Q: What does GGA-PBE give for triclinic WNb2TaO8 [P-1, triclinic] (remark: doubtful: the cell and its end members may not have kept one structure)?
A: The Nb3WO8–Ta3WO8 mixing energy (C2/m endmembers as reference) is -1.252 meV atom⁻¹.